Calculated properties

NaGeVSe3 (#11)
functional: HSE
calculated E_gap: 0.1 eV

NaFr2SbBr6 (#225)
functional: r²SCAN + SOC
valence-band spin splitting Δ_v: 0.00 meV
valence-band spin-splitting coefficient α: 0.00 eV Å
SOC-induced conduction-band spin splitting: 0.00 meV
spin-splitting parameter α of the conduction band: 0.00 eV Å

Na2Ag3OsO6 (C2/m)
functional: r²SCAN
electron band mass: 1.00 m_0

MgHfS3O12 (#161)
functional: r²SCAN
Hf NQCC (absolute value): 247 MHz
maximum hafnium nuclear quadrupole resonance (NQR) frequency: 52.9 MHz
V_zz(S): -3.96 ×10²¹ V/m²
η_Q(S): 0.35
S NQCC (absolute value): 6.65 MHz
maximum sulfur nuclear quadrupole resonance (NQR) frequency: 3.40 MHz

CoPdRh2O6 (Cmmm)
functional: r²SCAN+U
saturation magnetisation μ_0M_s: 0.14 T
spin polarization at the Fermi level: 81 %

In2S3 (indium sulfide) (#44)
functional: r²SCAN+rVV10 shifted to the HSE06 gap
static index of refraction (electronic only): 2.37
optical dielectric constant: 5.61
optical constant n at 589 nm: 2.55
birefringence in the long-wavelength limit: 0.071
Δn at 589 nm: 0.058
direct absorption onset at α = 1 μm⁻¹: 2.12 eV
experimental value: In2S3 (β, I41/amd): electronic permittivity 6.5 (300 K, n-type); In2S3 (γ, P-3m1): refractive index 2.84 (300 K, Sb-doped)

ZrCuNaTeSe2 (#63)
functional: r²SCAN
Cu NQCC (absolute value): 4.07 MHz
maximum copper nuclear quadrupole resonance (NQR) frequency: 2.33 MHz
V_zz(Zr): 4.17 ×10²¹ V/m²
η_Q(Zr): 0.08
Zr NQCC (absolute value): 17.7 MHz
maximum zirconium nuclear quadrupole resonance (NQR) frequency: 5.32 MHz

TbWN3 (P21/m)
functional: r²SCAN shifted to the HSE06 gap
refractive index n at 46° from [100] (λ = 589 nm): 2.62
refractive index at 589 nm for light polarized along b: 2.64
n (λ = 589 nm, E at 26° to c): 2.80

AlVO4 (aluminum vanadate) (#63)
functional: r²SCAN + SOC
valence-band spin splitting Δ_v: 0.00 meV
valence-band spin-splitting coefficient α: 0.00 eV Å
SOC-induced conduction-band spin splitting: 0.00 meV
spin-splitting parameter α of the conduction band: 0.00 eV Å

Rh12Zr2Si7 (#147)
functional: r²SCAN
average Zr Bader charge: 1.83 e
average Rh Bader charge: -0.82 e
average Si Bader charge: 0.89 e

BaLaCuTeSe2 (Pnma)
functional: r²SCAN+rVV10
m_h* along b: 1.1 m_0
m_h* (∥ c): 1.1 m_0
hole eff. mass (a direction): 2.0 m_0

cubic perovskite NbBaO3
functional: r²SCAN
⟨V_Bader⟩(Ba): 21.3 Å³
⟨V_Bader⟩(Nb): 10.0 Å³
⟨V_Bader⟩(O): 12.6 Å³

Pt5Tl2S6 (#14)
functional: r²SCAN shifted to the HSE06 gap
calculated blueshift of the absorption onset from the bandgap: 0.28 eV
direct absorption onset at α = 10 μm⁻¹: 2.16 eV
direct optical absorption coefficient α at λ = 589 nm: 8.2 per μm
theoretical maximum power conversion efficiency of a 0.5 μm thick solar cell from direct absorption: 19.9 %

PdCu2Tl3F9 (#164)
functional: r²SCAN
spin polarization at the Fermi level: -100 %

Ti2GeC MAX phase (#194)
functional: r²SCAN
shear modulus G: 114 GPa
E: 279 GPa
Poisson's ratio σ: 0.22
ρ_calc: 5.63 g/cm³
bulk modulus (K): 166 GPa
universal anisotropy index A^U: 0.04
experimental value: density 5.64 g/cm³ (H-phase, X-ray density, X-ray diffraction), bulk modulus 211 GPa (298 K, compression)

C10H18BrNO4S (#4)
functional: r²SCAN+rVV10
NN H–N separation: 1.03 Å
NN C–H separation: 1.09 Å
NN C–O separation: 1.21 Å
NN O–S separation: 1.46 Å
nearest-neighbour C–C distance: 1.50 Å
NN C–Br separation: 1.96 Å